{"compound": "HI(ads) → H(ads) + I(ads) over Ir(111) at 2.9 nm⁻² PF3 precoverage", "system": "1.03 nm² cell", "method": "RPBE//rev-vdW-DF2", "remark": "the saddle is mainly another motion than the bond's breaking", "E_TS − E_IS, with the adsorbed reactant as initial state [eV]": 0.24, "activation energy of the reverse reaction from the separately adsorbed products [eV]": 1.69}
{"compound": "the reaction AlCl3* → AlCl2* + Cl* on Al-terminated RuAl(100) precovered with 2.5 acac per nm²", "system": "1.61 nm² cell, acac: acetylacetonate", "method": "r²SCAN+rVV10//rev-vdW-DF2", "remark": "the same calculation in rev-vdW-DF2 missed its lab check on clean surfaces' barriers; the saddle has no imaginary mode on a rigid slab", "E_TS − E_IS, with the adsorbed reactant as initial state [eV]": 0.94}
{"compound": "dissociation step *Mo(C6H6)(CO)3 → *Mo(CO)3 + *C6H6 on H/Mo(110) with 11.4 H atoms per nm² already on the surface", "system": "1.75 nm² cell", "method": "r²SCAN+rVV10//rev-vdW-DF2", "remark": "the same calculation in rev-vdW-DF2 missed its lab check on clean surfaces' barriers; the surface itself rearranges; only an estimate, as no saddle converged", "E_TS − E_IS, with the adsorbed reactant as initial state [eV]": 4.58, "transition-state level on the energy profile, with the gas-phase reactant as zero [eV]": -0.51}
{"compound": "Al(CH3)3* ⟶ Al(CH3)2* + CH3* on Al/Ir-terminated IrAl(110) with an F areal density of 9.8 atoms per nm²", "system": "1.02 nm² cell", "method": "r²SCAN+rVV10//rev-vdW-DF2", "remark": "the same calculation in rev-vdW-DF2 missed its lab check on clean surfaces' barriers; the surface itself rearranges; the layer rearranges into a higher form than its reference, and a lower one may exist; an adsorbed state may be short-lived; it may split as it lands; the layer has a lower arrangement that the search missed; the search may have missed a lower arrangement of the layer; may include a further rebuilding of the surface; an earlier saddle may be higher", "E_TS − E_IS, with the adsorbed reactant as initial state [eV]": 0.20}
{"compound": "reaction Co(EtCp)2* → Co(EtCp)* + (EtCp)* on Si-terminated CoSi2(111) precovered with 2.7 N(CH3)2 per nm²", "system": "1.49 nm² cell", "method": "optB88-vdW//rev-vdW-DF2", "remark": "the same calculation in rev-vdW-DF2 missed its lab check on clean surfaces' barriers", "E_TS − E_IS, with the adsorbed reactant as initial state [eV]": 2.42, "transition-state level on the energy profile, with the gas-phase reactant as zero [eV]": 0.77}
{"compound": "surface reaction SiH3N(CH3)2* → N(CH3)2* + SiH3* on CoSi(100) (Co/Si termination) precovered with 0.6 iPr-dad/nm²", "system": "1.56 nm² cell, iPr-dad: 1,4-diisopropyl-1,4-diazabutadiene", "method": "r²SCAN+rVV10//rev-vdW-DF2", "remark": "the same calculation in rev-vdW-DF2 missed its lab check on clean surfaces' barriers; it may split as it lands; the energy of spin polarization is rev-vdW-DF2's; only an estimate, as no saddle converged; the slab's lower magnetic state isn't used", "E_TS − E_IS, with the adsorbed reactant as initial state [eV]": 1.37}
{"compound": "the reaction Cu(vtms)* → Cu* + vtms* on Cu(111)", "system": "vtms: vinyltrimethylsilane, SiC5H12", "method": "r²SCAN+rVV10//rev-vdW-DF2", "remark": "the same calculation in rev-vdW-DF2 missed its lab check; DFT didn't follow the whole path", "E_TS − E_IS, with the adsorbed reactant as initial state [eV]": 0.84}
{"compound": "SiF2I(ads) → SiF2(ads) + I(ads) on clean Si-terminated ZrSi2(021), axes c < a < b", "method": "rev-vdW-DF2", "remark": "this method missed its lab check", "E_TS − E_IS, with the adsorbed reactant as initial state [eV]": 0.22}
{"compound": "HCOOH* → COOH* + H* on Ru(0001) with 3.1 Me-amd per nm²", "system": "1.59 nm² cell, Me-amd: N,N'-dimethylacetamidinate", "method": "rev-vdW-DF2", "remark": "this method missed its lab check on clean surfaces' barriers", "E_TS − E_IS, with the adsorbed reactant as initial state [eV]": 0.36, "activation energy of the reverse reaction from the separately adsorbed products [eV]": 1.23}
{"compound": "the reaction Hacac* → acac* + H* on Ni/Si-terminated NiSi(010) (axes b < a < c)", "system": "Hacac: acetylacetone (enol), acac: acetylacetonate", "method": "optB88-vdW//rev-vdW-DF2", "remark": "the same calculation in rev-vdW-DF2 missed its lab check", "E_TS − E_IS, with the adsorbed reactant as initial state [eV]": 0.32, "transition-state level on the energy profile, with the gas-phase reactant as zero [eV]": -1.94}
{"compound": "reaction Ni(tmeda)* → Ni(CH3N(CH3)CH2CHN(CH3)CH3)* + H* on Al-terminated NiAl(100)", "system": "tmeda: tetramethylethylenediamine", "method": "RPBE//rev-vdW-DF2", "remark": "the barrier may be too low, as DFT didn't follow the whole path", "E_TS − E_IS, with the adsorbed reactant as initial state [eV]": 1.09}
{"compound": "the reaction SiH2Cl2* → SiH2Cl* + Cl* on Ru/Si-terminated CsCl-type RuSi(110) precovered with 14.4 Si per nm²", "system": "0.97 nm² cell", "method": "optB88-vdW//rev-vdW-DF2", "remark": "the same calculation in rev-vdW-DF2 missed its lab check on clean surfaces' barriers", "E_TS − E_IS, with the adsorbed reactant as initial state [eV]": 0.98, "transition-state level on the energy profile, with the gas-phase reactant as zero [eV]": 0.51}
{"compound": "SiHCl3* → SiCl3* + H* on Si-terminated C54-TiSi2(111) with preadsorbed CH3CH(CH3)O at 4.4 nm⁻²", "system": "1.36 nm² cell", "method": "rev-vdW-DF2", "remark": "this method missed its lab check on clean surfaces' barriers; the surface itself rearranges; the layer rearranges into a lower form than its reference; the layer has a lower arrangement that the search missed; the barrier may be too high, as the path starts above the reactants' lowest state; counts from the reactant's rearranged layer; the top may be too high, as its layer is in a higher form than the reactant's; the search may have missed a lower arrangement of the layer; the barrier may be too low, as DFT didn't follow the whole path", "E_TS − E_IS, with the adsorbed reactant as initial state [eV]": 1.67}
{"compound": "reaction Ni(CH2CHCH2)(Cp)* → Ni(CH2CHCH2)* + (Cp)* on Ni-terminated δ-Ni2Si(100) (axes b < a < c) precovered with 13.4 Si per nm²", "system": "1.05 nm² cell", "method": "r²SCAN+rVV10//rev-vdW-DF2", "remark": "the same calculation in rev-vdW-DF2 missed its lab check on clean surfaces' barriers; the surface itself rearranges; DFT didn't follow the whole path", "E_TS − E_IS, with the adsorbed reactant as initial state [eV]": 0.54}
{"compound": "elementary step *PtF → *Pt + *F on Pt(111)", "method": "r²SCAN+rVV10//rev-vdW-DF2", "remark": "the same calculation in rev-vdW-DF2 missed its lab check", "E_TS − E_IS, with the adsorbed reactant as initial state [eV]": 0.95}
{"compound": "the reaction Hf(CH3O)(MeCp)2(CH3)(NH)* → Hf(CH3O)(MeCp)2(NH)* + CH3* on Hf/N-terminated HfN(100)", "method": "r²SCAN+rVV10//rev-vdW-DF2", "remark": "the same calculation in rev-vdW-DF2 missed its lab check", "E_TS − E_IS, with the adsorbed reactant as initial state [eV]": 0.40}
{"compound": "elementary step H2O* → OH* + H* on PF3-covered Rh(111) with 3.0 preadsorbed PF3 per nm²", "system": "1.01 nm² cell", "method": "optB88-vdW//rev-vdW-DF2", "remark": "the same calculation in rev-vdW-DF2 missed its lab check on clean surfaces' barriers", "E_TS − E_IS, with the adsorbed reactant as initial state [eV]": 1.07, "activation energy of the reverse reaction from the separately adsorbed products [eV]": 0.97, "transition-state level on the energy profile, with the gas-phase reactant as zero [eV]": 0.46, "transition-state destabilization relative to the clean surface, both energies referenced to the gas (positive = less stable) [eV]": 0.02}
{"compound": "chlorine loss from adsorbed SiCl2 (SiCl2* → SiCl* + Cl*) on the Mo/Si-terminated (110) slab of tetragonal MoSi2", "method": "rev-vdW-DF2", "remark": "this method missed its lab check", "E_TS − E_IS, with the adsorbed reactant as initial state [eV]": 0.13, "transition-state level on the energy profile, with the gas-phase reactant as zero [eV]": -2.40}
{"compound": "CH2CHCHCH(ads) → CHCHCHCH(ads) + H(ads) on Al-terminated Ni2Al3(10-11)", "method": "RPBE//rev-vdW-DF2", "E_TS − E_IS, with the adsorbed reactant as initial state [eV]": 1.31}
{"compound": "reaction Si2Cl6* → SiCl2SiCl3* + Cl* on Si-terminated PtSi(011) (axes b < a < c) precovered with 3.8 CH3 per nm²", "system": "1.58 nm² cell", "method": "optB88-vdW//rev-vdW-DF2", "remark": "the same calculation in rev-vdW-DF2 missed its lab check on clean surfaces' barriers; DFT didn't follow the whole path", "E_TS − E_IS, with the adsorbed reactant as initial state [eV]": 0.46, "transition-state level on the energy profile, with the gas-phase reactant as zero [eV]": -0.33, "transition-state destabilization relative to the clean surface, both energies referenced to the gas (positive = less stable) [eV]": -0.11}
{"compound": "reaction Si(CH3)2(OCH(CH2N(CH3)2)(CH3))* → dmap* + Si(CH3)2* on Ni(111)", "system": "dmap: 1-dimethylamino-2-propoxide", "method": "rev-vdW-DF2", "remark": "this method missed its lab check", "E_TS − E_IS, with the adsorbed reactant as initial state [eV]": 0.78}
{"compound": "reaction Al(C2H5)3* → Al(C2H5)2* + C2H5* on Al-terminated Al3Ti(110) precovered with 5.0 C2H5 per nm²", "system": "1.4 nm² cell", "method": "r²SCAN+rVV10//rev-vdW-DF2", "remark": "the same calculation in rev-vdW-DF2 missed its lab check on clean surfaces' barriers; it may split as it lands; the layer rearranges into a higher form than its reference, and a lower one may exist; further bonds break past the saddle", "E_TS − E_IS, with the adsorbed reactant as initial state [eV]": 0.90}